Simulation summary

## Ti4GeN2 (Cmcm), Sn substituting for Ti (14-fold site), 1 in 24
r²SCAN results
density of states within about 0.4 eV of the Fermi level: 0.496 states/eV per atom

## Sn7Ge4Si (P3m1, No. 156), V_Ge× (site 2 of 4), 36 atoms per supercell
r²SCAN results
density of states within about 0.4 eV of the Fermi level: 0.217 states/eV per atom

## YSi3 (I4/mmm, No. 139), Cd_Y (site 2 of 2), 1 out of 8
r²SCAN results
remark: doubtful
density of states within about 0.4 eV of the Fermi level: 0.346 states/eV per atom

## CrPd9Ag2 (P4/mmm, No. 123)
r²SCAN results
remark: not the ground state
density of states within about 0.4 eV of the Fermi level: 1.029 states/eV per atom
spin polarisation near the Fermi level: 20.48 %
largest spin moment on one atom: 3.337 μB

## RhIn5 (Pmma, No. 51), Tl_In (site 2 of 4), 1 out of 20
HSE06 results
density of states within about 0.4 eV of the Fermi level: 0.298 states/eV per atom

## TiSi2 (P3212, No. 153), Cr_Si, 1 out of 18
PBEsol results
density of states within about 0.4 eV of the Fermi level: 0.513 states/eV per atom

## TaNi3 (Pm-3n, No. 223)
HSEsol results
density of states within about 0.4 eV of the Fermi level: 0.514 states/eV per atom

## Hf6PtSn (Pm-3, No. 200), Sn_Pt×, 32 atoms per supercell
r²SCAN results
density of states within about 0.4 eV of the Fermi level: 0.777 states/eV per atom

## MgPtPdGe (F-43m, No. 216)
r²SCAN results
density of states within about 0.4 eV of the Fermi level: 0.431 states/eV per atom

## Nb5Pt3O (P63/mcm, No. 193)
OFR2 results
density of states within about 0.4 eV of the Fermi level: 0.740 states/eV per atom

## Zr4RuN2 (Cmcm, No. 63), S_N, 1 out of 8
PBEsol results
remark: doubtful: it relaxed to a cell whose proportions differ from the given one's by over 8%
density of states within about 0.4 eV of the Fermi level: 0.516 states/eV per atom

## Zr3Pd2In (P4/mmm), neutral Pd-on-In antisite, 24-atom cell
r2SCAN+SOC results
density of states within about 0.4 eV of the Fermi level: 0.977 states/eV per atom